Calculated properties

Within LDA, AuRbSeSO₈ (P1, #1) is found to have an energy relative to the composition-weighted average of RbAuS₂O₈ and RbAuSe₂O₈ in their P1̄ forms of 2.078 meV/atom.